Computed values

Calculations on the gas-phase reaction SiH2(NHtBu)2 + H2O → SiH(NHtBu)2(OH) + H2 with PBE0-D3(BJ) yield a ΔH(298 K) of reaction of -93.1 kJ mol⁻¹ and a reaction entropy change at 298 K, 1 bar of -30 J/(mol K).

With r²SCAN, we obtain for the 10 non-hydroxyl O atoms (those within 4 Å of the defect) at interstitial H (charge +1; as a hydroxyl; nearest metals Zn at 2.2 Å, Zn at 2.4 Å, Zn at 2.4 Å, Ga at 2.6 Å and Zn at 2.8 Å) in amorphous multicomponent oxide with In, Ga and Zn cations in a mole ratio of 1:3:6 (remark: not checked against measurements; a learned potential made the glass; includes a lasting rearrangement of the glass; without the cell's charged background, about 0.2 eV higher per unit of positive charge) an average initial-state O 1s BE shift vs. the same atoms in the defect-free cell of 0.07 eV.

With RPA+rSE@PBEsol//r2SCAN+rVV10, we obtain for acetic acid adsorbed on Si0.5Ge0.5(100)-(2×1), with one H on each dimer atom (coverage 0.82 per nm², intact) (remark: not checked against measurements; one random arrangement of the alloy; at best metastable, as a reacted form is lower in r2SCAN+rVV10) an adsorbate binding energy E<sub>b</sub> (more negative = stronger binding) of -0.39 eV.

Calculations on the etch step (*Si)2CCl2 + HCl(g) → (*Si)CHCl2 + *SiCl (HCl breaking the C-Si back bond; once the site has reacted with 1 Cl2; C in place of the reacting Si atom) on (2×1)-reconstructed Si(100) surface with each dimer atom capped by a single Cl (cell area 1.18 nm²) with HSE06-D3(BJ)//r2SCAN+rVV10 with a CCSD(T) cluster correction (remark: not checked against measurements; includes the strain of a crowded layer) yield a reactant adsorption energy (negative if bound) of -0.15 eV and a ΔE (separated reactants → product) of -0.58 eV.

With CCSD(T) with measured sublimation enthalpies and rev-vdW-DF2's formation energy of the solid, we obtain for the reaction 3 MoOCl4(g) + SiCl4(g) + 11 H2(g) → Mo3Si(s) + 16 HCl(g) + 3 H2O(g) an enthalpy change of the reaction at 298 K of -1.07 eV.

With HSE06 on r2SCAN+rVV10 geometries, we obtain for HfO<sub>2</sub> (Pca2₁) (epitaxial constraint: polar phase (111), biaxial strain -2%, orientation chosen by lowest energy for this phase) (remark: not checked against measurements) a ΔE relative to the polar Pca2_1 film of 0.0 meV per formula unit.

Calculations on orthorhombic CaCuIn<sub>2</sub> in Cmcm (r²SCAN geometry, a < c < b setting) with HSE06 + Boltzmann transport with a constant mean free path (remark: the same calculation in r2SCAN missed its lab check) yield a Hall carrier concentration n<sub>H</sub> at 295 K (from the magnitude of the mean R<sub>H</sub>) of 6.26 ×10²² cm⁻³ and a μ<sub>H</sub>/λ at 295 K (mean free path λ in nm) of 0.508 cm²/Vs.

Calculations on CH3Cl adsorbed on Ru(0001) with rev-vdW-DF2 yield a shortest Cl–Ru bond length between adsorbate and surface of 2.48 angstrom, a longest C-H bond length in the adsorbate of 1.10 angstrom and a C–Cl bond length in the adsorbate of 1.82 angstrom.

With r2SCAN ΔSCF on r2SCAN+rVV10 geometries, we obtain for a surface Mo atom (bonded to 10 Mo, and to Si and Cl of the adsorbate; 0.1 Å above the adsorbate-free surface's top heavy atom; one of 3 alike) beside reacted SiHCl3 (split into SiH (on Mo) and 3 × Cl (on Mo)) on bare Mo(110) (coverage 0.89 per nm²) (remark: its lab check passed, but had no case like this; other products may be lower) a BE(Mo 3d5/2) relative to the Fermi edge with single-line experimental calibration of 227.79 eV, a ΔE<sub>B</sub>(Mo 3d5/2) relative to the substrate line of -0.10 eV, an initial-state component of the Mo 3d5/2 binding energy shift with respect to the substrate line of -0.02 eV and a ΔBE_final(Mo 3d5/2) vs. substrate peak of -0.08 eV.

Calculations on the reaction Ir(CH2CHCHCH2)(Cp)* → Ir(CH2CHCHCH2)* + (Cp)* on Ir(211) with rev-vdW-DF2 (remark: this method missed its lab check; the saddle has no imaginary mode on a rigid slab; the barrier may be far too high, as the path may not begin at the reactant's lowest pose; DFT didn't follow the whole path) yield an activation barrier relative to the adsorbed reactant of 0.90 eV and a transition-state level on the energy profile, with the gas-phase reactant as zero of -3.57 eV.

With r2SCAN-D4//ωB97X-D3(BJ), we obtain for the gas-phase dissociation CF2=CFCH=CH2 → CF2CFCHCH + H (parent molecule: 1,1,2-trifluoro-1,3-butadiene) (remark: not checked against measurements) an energy required to break the bond at T = 0 K of 4.60 eV.

With r2SCAN + transition-state theory with a kT/h prefactor, we obtain for an N dangling bond (backed by three Ga) near the interface of Al2O3 on GaN(0001) (1.1 Å into the GaN from interface 2, the N face, (000-1), of GaN against Al2O3, total charge 0, reaction: N-H → bare N + H on a nearby anion) (remark: one path at one site in one model; not checked against measurements) a decadic logarithm of the forward rate constant in 1/s, corrected for zero-point energy, at 125 °C of -12.8 and a decadic logarithm of the forward rate constant in 1/s, corrected for zero-point energy, at 400 °C of -2.1.